First-principles data

trigonal Na2 S1 Se3 Ta2 (space group P3m1), -1% (0001) biaxial strain / r2SCAN / orientationally averaged effective hole mass (harmonic average): 0.674 mₑ / E_strain: 2.393 meV per atom / direction-averaged in-plane stress σ_ip (positive for tension): -1.896 GPa